Relaxed structures from a DFT study of As on In's site at the P core of the 30° Shockley partial in InP (F-43m)

They can include metastable forms and reference structures, such as a clean host or a free molecule. Learned potentials proposed many of the starting structures, and made any amorphous part.

The defect in the dipole's cell (AsIn287P288), relaxed in r2SCAN:
576
Lattice="22.3452 -20.4671 0.9988 21.172 20.4671 -0.9253 0 0 16.707" pbc="T T T"
P 13.009 9.79 -0.404
In 27.549 7.223 -0.259
P 27.516 9.783 -0.259
In 15.438 10.631 -0.273
In 29.913 10.64 -0.349
P 17.895 6.388 -0.225
P 25.143 6.377 -0.196
In 20.315 7.228 -0.191
P 20.291 9.785 -0.205
In 22.705 10.633 -0.202
P 15.473 13.192 -0.247
P 22.716 13.191 -0.16
In 17.898 14.042 -0.169
In 25.124 14.043 -0.198
In 25.215 3.82 -0.136
P 17.974 16.599 -0.074
P 25.145 16.6 -0.099
In 15.842 0.444 0.036
In 22.934 0.414 0.022
In 20.397 17.471 -0.05
In 13.469 -3.004 0.208
In 27.996 -2.979 0.234
P 13.488 -0.454 0.17
P 11.027 -3.887 0.342
P 30.532 -7.227 0.391
In 11.123 -6.476 0.368
P 32.979 -3.741 0.369
In 32.953 -6.32 0.484
P 8.732 -7.279 0.631
In 6.348 -2.964 0.808
In 35.421 -2.929 0.85
P 6.381 -0.41 0.963
In 4.041 0.482 1.031
P 42.966 -0.439 1.111
In 40.57 0.423 1.171
P 35.621 -0.398 1.28
P 4.399 3.015 1.261
In 6.849 3.846 1.326
P 6.92 6.4 1.429
In 35.926 3.883 1.512
P 35.971 6.435 1.544
In 9.36 7.21 1.624
P 11.892 2.938 1.742
P 33.521 3.125 1.686
In 31.149 7.292 1.697
P 31.131 9.841 1.724
In 11.799 10.675 1.667
P 14.247 6.391 1.77
P 28.763 6.392 1.823
P 16.659 9.789 1.826
In 26.314 10.626 1.84
P 9.942 -0.555 1.872
In 14.305 3.836 1.855
In 28.825 3.829 1.886
P 21.523 6.376 1.905
In 16.673 7.232 1.855
In 23.936 7.223 1.893
P 23.905 9.78 1.884
In 19.079 10.634 1.882
P 19.1 13.192 1.922
P 26.304 13.184 1.882
In 21.515 14.046 1.938
P 31.263 -0.454 1.978
P 19.178 2.973 1.955
P 26.425 2.972 1.956
In 21.592 3.82 1.969
P 21.57 16.604 2.038
In 23.977 17.475 2.016
P 24.171 -0.44 2.107
In 19.338 0.423 2.13
In 26.573 0.417 2.07
P 16.934 -0.427 2.182
In 12.261 0.441 2.212
P 19.531 -17.484 2.295
In 21.936 -16.618 2.252
P 22.008 -14.06 2.331
In 24.422 -13.207 2.342
P 19.583 -7.238 2.339
In 21.994 -6.391 2.329
P 14.631 -3.838 2.332
P 21.923 -3.836 2.251
In 17.049 -2.983 2.258
In 24.338 -2.991 2.265
In 33.509 0.658 2.331
In 17.202 -13.194 2.386
P 17.204 -10.64 2.406
P 24.447 -10.649 2.367
In 19.611 -9.794 2.363
In 26.868 -9.803 2.417
P 26.859 -7.245 2.381
In 14.738 -6.396 2.406
P 29.234 -3.837 2.355
In 31.655 -2.95 2.394
In 12.359 -9.766 2.514
P 12.316 -7.193 2.507
In 29.281 -6.394 2.46
In 9.922 -3.051 2.524
P 31.73 -10.682 2.564
P 34.168 -7.217 2.601
In 7.527 -6.43 2.73
In 36.603 -6.399 2.829
P 7.543 -3.878 2.829
P 36.665 -3.84 2.921
In 7.769 0.469 2.936
In 39.112 -3.01 3.022
P 2.961 -0.433 3.135
P 39.375 -0.461 3.242
In 0.574 0.439 3.179
In 36.983 0.368 3.348
P 8.115 2.97 3.413
P 37.101 2.952 3.561
In 34.769 7.283 3.636
P 10.583 6.318 3.738
In 10.586 3.735 3.769
In 32.38 3.987 3.801
P 32.345 6.516 3.788
In 13.002 7.218 3.841
P 13.009 9.79 3.776
In 29.924 10.656 3.827
In 27.556 7.235 3.915
P 27.524 9.791 3.918
In 15.435 10.639 3.905
P 15.461 13.201 3.931
P 15.528 2.973 3.978
P 30.034 2.969 3.961
In 17.955 3.82 4.031
In 25.215 3.821 4.037
P 17.889 6.376 3.955
P 25.15 6.379 3.978
In 20.309 7.223 3.989
P 20.288 9.78 3.972
In 22.702 10.632 3.977
P 22.715 13.191 4.019
In 17.887 14.042 4.014
In 25.122 14.05 3.988
In 30.121 0.389 4.105
P 22.811 2.969 4.064
P 17.95 16.599 4.12
P 25.174 16.612 4.082
In 20.369 17.465 4.139
P 20.575 -0.437 4.204
P 27.73 -0.45 4.196
In 22.971 0.417 4.187
P 23.125 -17.47 4.342
P 18.29 -3.838 4.338
In 20.699 -2.99 4.326
In 15.68 0.43 4.251
In 18.318 -16.631 4.391
In 25.543 -16.602 4.355
P 25.627 -14.047 4.439
In 20.798 -13.209 4.424
P 20.816 -10.65 4.449
P 23.21 -7.241 4.425
In 18.369 -6.393 4.422
P 25.563 -3.844 4.372
In 13.479 -2.984 4.45
In 27.983 -2.992 4.417
P 13.25 -0.432 4.406
P 18.392 -14.069 4.46
In 28.052 -13.201 4.51
P 28.092 -10.64 4.519
In 15.997 -9.797 4.498
In 23.229 -9.799 4.451
P 15.965 -7.243 4.475
In 25.629 -6.4 4.458
P 32.995 -3.728 4.544
P 13.59 -10.634 4.566
In 30.522 -9.793 4.632
P 30.536 -7.22 4.568
In 11.116 -6.37 4.631
In 32.957 -6.311 4.66
P 11.068 -3.783 4.668
P 8.734 -7.257 4.798
In 6.409 -2.998 4.956
In 35.463 -2.97 5.023
P 6.689 -0.438 5.083
In 33.595 0.65 5.129
In 4.26 0.44 5.181
P 42.88 -0.442 5.311
In 40.49 0.427 5.38
P 4.434 2.994 5.429
P 35.843 -0.472 5.484
In 6.869 3.838 5.496
P 6.928 6.396 5.6
In 35.953 3.889 5.662
P 35.979 6.438 5.706
In 9.364 7.213 5.797
In 11.798 10.678 5.844
P 11.838 2.885 5.94
P 33.565 3.102 5.857
In 31.139 7.293 5.896
P 31.129 9.836 5.904
In 14.271 3.795 6.041
In 28.812 3.829 6.028
P 14.229 6.36 5.95
P 28.755 6.388 5.998
In 16.657 7.217 6.03
P 16.651 9.778 6
In 26.312 10.619 6.017
P 19.19 2.976 6.131
P 26.414 2.969 6.13
In 21.602 3.821 6.146
P 21.527 6.376 6.08
In 23.939 7.22 6.067
P 23.904 9.776 6.061
In 19.073 10.626 6.058
P 19.098 13.184 6.096
P 26.302 13.174 6.062
In 21.512 14.043 6.114
P 31.469 -0.382 6.18
P 21.575 16.601 6.209
In 23.981 17.478 6.187
P 16.979 -0.438 6.292
P 24.143 -0.445 6.301
In 19.369 0.426 6.273
In 26.534 0.415 6.271
In 21.917 -16.613 6.435
P 21.917 -3.838 6.428
In 17.108 -2.992 6.434
In 24.331 -2.995 6.443
P 19.51 -17.48 6.474
P 21.999 -14.055 6.511
In 24.412 -13.194 6.524
P 24.446 -10.637 6.546
In 19.611 -9.793 6.539
P 19.58 -7.237 6.514
In 21.991 -6.393 6.507
P 14.721 -3.864 6.495
P 29.259 -3.814 6.529
In 17.208 -13.193 6.558
P 17.204 -10.639 6.58
In 26.869 -9.793 6.599
P 12.37 -7.297 6.641
P 26.866 -7.233 6.56
In 14.763 -6.419 6.573
In 29.292 -6.376 6.636
In 31.683 -2.906 6.569
In 12.103 0.402 6.59
P 31.731 -10.681 6.74
In 12.38 -9.843 6.669
P 34.166 -7.216 6.779
In 7.531 -6.454 6.912
In 9.919 -3.098 6.884
In 36.601 -6.401 7.021
P 7.527 -3.907 7.025
P 36.654 -3.844 7.132
In 39.095 -2.994 7.217
P 2.994 -0.427 7.232
In 0.601 0.439 7.301
In 7.676 0.452 7.289
P 39.313 -0.442 7.471
In 36.92 0.453 7.606
P 8.087 2.972 7.601
P 9.93 -0.636 7.752
P 37.096 3.01 7.753
In 34.769 7.248 7.814
In 32.362 3.895 7.949
P 10.576 6.323 7.915
In 10.56 3.744 7.959
P 32.352 6.448 7.954
In 12.998 7.217 8.017
P 13.009 9.79 7.952
In 29.913 10.637 8.008
P 15.552 2.972 8.149
P 29.995 2.997 8.127
P 17.894 6.387 8.129
In 27.548 7.215 8.096
P 20.287 9.782 8.149
P 27.516 9.772 8.096
In 15.439 10.631 8.083
P 15.473 13.193 8.109
In 30.175 0.449 8.21
P 22.808 2.968 8.247
In 17.965 3.835 8.201
In 25.215 3.817 8.219
P 25.141 6.372 8.159
In 20.313 7.226 8.164
In 22.7 10.628 8.153
P 22.705 13.185 8.197
In 17.898 14.043 8.189
In 25.112 14.035 8.162
P 27.78 -0.436 8.343
P 17.979 16.6 8.288
P 25.143 16.59 8.26
In 20.405 17.468 8.322
P 20.534 -0.432 8.399
In 15.857 0.437 8.394
In 22.938 0.414 8.379
P 23.132 -17.471 8.508
In 25.552 -16.607 8.515
P 18.308 -3.838 8.533
P 25.57 -3.836 8.547
In 20.709 -2.985 8.51
P 13.523 -0.49 8.509
In 18.327 -16.618 8.58
P 18.39 -14.057 8.643
P 25.629 -14.051 8.606
In 20.796 -13.203 8.606
P 20.815 -10.644 8.628
In 23.228 -9.794 8.632
P 23.211 -7.237 8.603
In 18.371 -6.394 8.604
In 25.63 -6.392 8.634
In 13.56 -3.05 8.611
In 27.992 -2.98 8.586
In 28.057 -13.212 8.683
P 13.592 -10.671 8.748
P 28.091 -10.649 8.696
In 15.992 -9.809 8.677
P 15.971 -7.254 8.657
P 30.531 -7.225 8.746
P 32.978 -3.74 8.723
In 30.519 -9.798 8.809
In 11.19 -6.592 8.782
In 32.952 -6.319 8.839
P 11.246 -4.079 8.763
P 8.746 -7.288 8.973
In 6.362 -3.009 9.133
In 35.42 -2.928 9.205
P 6.399 -0.446 9.284
In 4.066 0.472 9.381
P 42.965 -0.44 9.478
In 40.569 0.424 9.532
P 35.621 -0.396 9.635
P 4.406 3.008 9.611
In 6.859 3.834 9.681
P 6.922 6.391 9.786
In 35.925 3.881 9.868
P 35.968 6.431 9.902
P 9.988 -0.697 9.995
P 33.52 3.123 10.04
In 9.361 7.206 9.979
In 31.143 7.275 10.05
In 11.798 10.673 10.022
P 11.887 2.904 10.084
P 14.243 6.376 10.122
P 31.133 9.819 10.076
In 14.294 3.817 10.204
In 28.823 3.821 10.241
P 28.758 6.38 10.179
In 16.668 7.226 10.208
In 23.934 7.222 10.247
P 16.658 9.785 10.181
P 23.906 9.779 10.238
In 19.079 10.633 10.238
In 26.314 10.624 10.191
P 26.315 13.18 10.231
P 31.262 -0.455 10.332
P 19.177 2.974 10.311
P 26.423 2.967 10.311
In 21.591 3.82 10.324
P 21.522 6.376 10.259
P 19.104 13.192 10.28
In 21.52 14.048 10.298
In 26.572 0.413 10.425
P 21.602 16.605 10.404
In 24.023 17.468 10.392
P 16.938 -0.433 10.545
P 24.171 -0.442 10.465
In 12.234 0.386 10.516
In 19.337 0.425 10.491
In 21.933 -16.617 10.61
P 21.924 -3.836 10.611
In 17.117 -2.987 10.624
In 24.338 -2.993 10.621
P 19.528 -17.482 10.651
P 22.003 -14.059 10.687
In 17.197 -13.195 10.742
In 24.418 -13.206 10.7
P 24.443 -10.647 10.723
In 19.607 -9.793 10.718
P 19.581 -7.237 10.697
P 26.854 -7.244 10.736
In 21.992 -6.391 10.685
P 14.742 -3.869 10.705
P 29.23 -3.837 10.709
In 31.652 -2.951 10.747
In 33.508 0.657 10.686
P 17.199 -10.64 10.764
In 26.863 -9.802 10.774
In 14.768 -6.423 10.755
In 29.278 -6.394 10.814
In 10.042 -3.193 10.804
P 31.73 -10.685 10.919
In 12.394 -9.886 10.867
P 12.403 -7.358 10.857
P 34.167 -7.219 10.956
In 7.544 -6.437 11.075
P 7.6 -3.889 11.15
In 36.602 -6.399 11.185
In 7.865 0.408 11.195
P 36.664 -3.84 11.276
In 39.111 -3.01 11.379
P 2.99 -0.438 11.492
In 0.597 0.435 11.535
P 39.371 -0.461 11.6
In 36.98 0.372 11.706
P 8.137 2.921 11.747
P 37.098 2.956 11.922
In 34.774 7.263 12.01
In 10.589 3.718 12.109
P 10.586 6.303 12.089
P 32.344 6.511 12.143
P 13.009 9.784 12.129
In 32.378 3.983 12.156
In 13.002 7.21 12.192
In 29.925 10.65 12.176
P 15.511 2.95 12.329
P 30.033 2.966 12.316
P 17.884 6.368 12.308
P 25.149 6.378 12.333
In 20.305 7.221 12.343
In 27.553 7.233 12.269
P 20.293 9.781 12.327
P 27.525 9.789 12.27
In 15.435 10.636 12.259
In 22.709 10.637 12.331
P 15.462 13.199 12.285
In 25.146 14.06 12.335
P 22.81 2.97 12.419
In 17.939 3.808 12.384
In 25.213 3.821 12.392
P 22.735 13.199 12.374
In 17.888 14.041 12.368
In 22.968 0.418 12.543
In 30.121 0.386 12.46
P 17.956 16.598 12.472
P 25.271 16.623 12.452
In 20.377 17.463 12.49
P 27.73 -0.452 12.551
P 20.573 -0.438 12.564
In 15.624 0.399 12.596
P 23.134 -17.473 12.695
In 18.315 -16.629 12.748
In 25.553 -16.611 12.707
P 18.31 -3.84 12.723
P 25.561 -3.844 12.73
In 13.435 -3.073 12.748
In 20.712 -2.99 12.695
P 13.19 -0.494 12.736
P 18.387 -14.066 12.819
P 25.629 -14.053 12.792
In 20.793 -13.208 12.78
P 20.811 -10.648 12.806
In 23.224 -9.798 12.807
P 15.97 -7.247 12.849
P 23.206 -7.24 12.782
In 18.372 -6.394 12.787
In 25.626 -6.399 12.813
In 27.982 -2.994 12.772
In 28.054 -13.207 12.864
P 28.092 -10.645 12.872
In 15.997 -9.799 12.862
P 30.534 -7.222 12.921
In 11.177 -6.433 12.891
P 32.991 -3.73 12.896
P 13.6 -10.662 12.959
In 30.52 -9.794 12.986
In 32.955 -6.312 13.013
P 11.096 -3.929 12.955
P 8.767 -7.269 13.134
In 6.536 -2.993 13.308
In 35.459 -2.971 13.376
P 6.781 -0.431 13.412
In 4.321 0.425 13.522
In 33.593 0.651 13.485
P 42.887 -0.444 13.66
In 40.496 0.428 13.731
P 35.84 -0.473 13.839
P 4.452 2.983 13.778
In 6.89 3.814 13.832
P 6.936 6.377 13.945
In 35.952 3.892 14.027
P 35.978 6.441 14.087
In 9.367 7.206 14.145
P 33.564 3.103 14.214
In 31.139 7.295 14.249
In 11.798 10.675 14.195
P 11.815 2.849 14.295
P 14.222 6.343 14.303
P 31.129 9.839 14.258
In 14.255 3.772 14.392
In 28.812 3.83 14.383
P 21.531 6.381 14.434
P 28.756 6.391 14.352
In 16.651 7.208 14.382
In 23.944 7.232 14.42
P 16.651 9.771 14.353
P 23.921 9.793 14.414
In 19.074 10.624 14.411
In 26.331 10.649 14.366
P 19.104 13.184 14.448
P 26.35 13.217 14.411
P 31.469 -0.382 14.535
P 19.185 2.976 14.483
P 26.415 2.97 14.484
In 21.599 3.824 14.498
In 21.52 14.045 14.464
In 24.004 17.483 14.522
P 16.951 -0.438 14.639
In 19.349 0.424 14.622
In 26.535 0.416 14.625
P 21.594 16.605 14.555
P 24.144 -0.445 14.655
P 19.514 -17.481 14.827
In 21.922 -16.615 14.785
P 14.683 -3.854 14.849
P 21.919 -3.838 14.797
In 17.079 -2.992 14.794
In 24.333 -2.995 14.803
P 22 -14.057 14.862
In 17.206 -13.19 14.919
In 24.413 -13.196 14.874
P 17.202 -10.636 14.947
P 24.446 -10.639 14.897
In 19.609 -9.792 14.899
P 19.579 -7.236 14.88
P 26.867 -7.234 14.912
In 14.752 -6.406 14.935
In 21.991 -6.393 14.866
P 29.259 -3.814 14.883
In 31.683 -2.906 14.923
In 12.061 0.355 14.937
In 12.375 -9.821 15.043
In 26.869 -9.794 14.95
P 12.355 -7.274 15.001
In 29.292 -6.377 14.989
P 31.732 -10.686 15.091
P 34.165 -7.218 15.131
In 7.6 -6.428 15.248
As 9.847 -2.841 15.308
In 36.6 -6.402 15.373
P 7.661 -3.837 15.458
P 36.652 -3.846 15.482
In 39.091 -2.995 15.564
P 3.017 -0.422 15.568
In 0.616 0.438 15.643
In 7.676 0.454 15.671
P 39.313 -0.443 15.819
In 36.921 0.45 15.959
P 8.09 2.973 15.96
P 37.1 3.005 16.11
In 34.76 7.281 16.184
In 10.562 3.746 16.313
In 32.364 3.902 16.304
P 10.577 6.323 16.268
P 32.352 6.457 16.31
P 9.874 -0.649 16.369
In 12.998 7.217 16.368
P 15.548 2.977 16.503
P 29.997 3.001 16.481
In 30.176 0.453 16.564
P 22.808 2.968 16.598
In 17.964 3.836 16.554
P 20.528 -0.432 16.744
P 27.782 -0.434 16.697
P 23.14 -17.473 16.858
In 18.33 -16.62 16.933
In 25.561 -16.61 16.86
P 18.28 -3.833 16.895
P 25.575 -3.836 16.903
In 20.69 -2.985 16.869
P 18.395 -14.06 16.997
P 25.633 -14.053 16.954
In 20.8 -13.205 16.959
In 28.061 -13.217 17.025
P 28.094 -10.652 17.044
P 20.82 -10.646 16.982
In 15.986 -9.794 17.039
In 23.232 -9.796 16.984
P 15.953 -7.238 17.026
P 23.216 -7.239 16.957
In 18.36 -6.39 16.964
In 25.634 -6.392 16.988
P 13.576 -10.628 17.134
In 30.52 -9.8 17.159
